formula; space group; functional; plasma frequency [eV]; rms Fermi velocity [×10⁵ m/s]; resistivity times mean free path [×10⁻¹⁶ Ω m²]; lowest plasma frequency [eV]; highest plasma frequency [eV]; resistivity times mean free path along best axis [×10⁻¹⁶ Ω m²]
Ni14ZnAl; Amm2, no. 38; r2SCAN; 4.94; 3.18; 8.53; 4.53; 5.32; 6.57